At the r²SCAN with hybrid band edges level, amorphous Ti0.6Si0.4O2 on monolayer MoSe2 (remark: a learned potential made the glass; this method failed its lab check) shows an electron barrier of 0.652 eV and a hole barrier of 3.668 eV.
According to r²SCAN, nitrogen replacing germanium or silicon at the interface of C49-TiSi2(010) on Si0.5Ge0.5(001) (1.62×10¹⁴ cm⁻²) (remark: another sort of site lies lower; an idealized interface; this method failed its lab check) has an energy relative to the main interface site (as an interstitial, in the interface) of -0.58 eV, an energy relative to the main interface site (in place of Si, in the first atomic layer of C49-TiSi2) of 0.00 eV, an energy relative to the main interface site (in place of Si, in the interior of C49-TiSi2) of 2.27 eV and an energy relative to the main interface site (as an interstitial, in the interior of C49-TiSi2) of 1.58 eV.
According to r²SCAN+rVV10 with HSE06 band edges, P21/c MoO2(100) on P-3m1 Ba3MgNb2O9(0001) (remark: this method failed a lab check: a barrier's change between two metals on one substrate) has an electron barrier of 2.16 eV and a hole barrier of 2.10 eV.
According to r²SCAN with hybrid band edges, amorphous Y0.6B0.4O1.29N0.14 on 4H-SiC (remark: a learned potential made the glass) has a hole barrier of 1.892 eV.